HSE06-D3(BJ)//r2SCAN+rVV10 predicts that the reaction Zr* + 4 F* + PMe3(g) → Zr vacancy + ZrF4(PMe3)(g) at a top Zr atom (originally bonded to 6 F) on (-111) surface of β-ZrF$_{4}$ (1.80 nm² cell) (remark: not checked against measurements) has an overall reaction energy per atom removed of 1.51 eV.
rev-vdW-DF2//r2SCAN+rVV10 gives the etch reaction 1/2 In2O3(s) + 3 HCl(g) + pyridine(g) → InCl3(py)(g) + 1.5 H2O(g) (py = pyridine) of bulk solid phase of In$_{2}$O$_{3}$ (space group Ia-3) (remark: only r2SCAN+rVV10 has a lab check's verdict) an overall reaction energy per atom removed of -1.67 eV.